First-principles data

YCd<sub>2</sub>BiO<sub>6</sub> (space group #146), neutral cadmium vacancy (site 1 of 2), 40-atom cell
functional: r2SCAN
net spin moment of the cell: 2 μB
largest spin moment on one atom: 0.231 μB

BaVSnF<sub>6</sub> (space group #1), neutral fluorine vacancy (site 5 of 6), 27-atom cell
functional: PBEsol
net spin moment of the cell: 8 μB
largest spin moment on one atom: 2.015 μB

LiSrBO<sub>3</sub> (space group #14), lanthanum dopant on a strontium site, 1 in 4
functional: PBEsol
net spin moment of the cell: 1 μB
largest spin moment on one atom: 0.179 μB

ordered ZnIn<sub>0.5</sub>Al<sub>1.5</sub>O<sub>4</sub> (space group #166), cadmium dopant on an indium site, 1 in 4
functional: LDA
net spin moment of the cell: 1 μB
largest spin moment on one atom: 0.123 μB

Ti3InN (space group Pm-3m), Sn substituting for In, 1 in 8
functional: LDA
remark: doubtful: the moment doesn't fit the electron count, so bands are partly filled on this k-mesh
net spin moment of the cell: 0.609 μB
largest spin moment on one atom: 0.028 μB

WIr<sub>2</sub>Co (space group #38), indium dopant on an iridium site (site 3 of 3), 1 in 16
functional: r2SCAN
remark: doubtful
net spin moment of the cell: 8.787 μB

B1 ZnO, neutral zinc vacancy, 32-atom cell
functional: mBEEF
net spin moment of the cell: 2 μB
largest spin moment on one atom: 0.140 μB

Na<sub>2</sub>BiSbTe<sub>4</sub> (space group #10), silicon dopant on an antimony site, 1 in 4
functional: rMS-RPBEl
net spin moment of the cell: 0.998 μB
largest spin moment on one atom: 0.159 μB